Calculated properties

* hexagonal Ti3Sc (space group P63/mmc), substitutional Hf impurity at the Sc site, substituted fraction x = 1/6: hybrid DFT (HSE06) substitution energy E_sub -0.25 eV
* cubic CdNaAs(110) (space group F-43m), 18.4 Å thick film: HISS calculated VBM–CBM gap 0.81 eV
* triclinic ordered In0.25Ga0.75P0.25Sb0.75 (space group P1), substitutional As impurity at the Sb site (next to 3 Ga and 1 In), substituted fraction x = 1/12: DFT-PBEsol substitution energy E_sub -0.42 eV
* GaTi2C MAX phase, substitutional Br impurity at the C site, substituted fraction x = 1/8: vdW-DF3-opt1 (remark: doubtful: it includes the strain energy of another functional's geometry) substitution energy E_sub 3.33 eV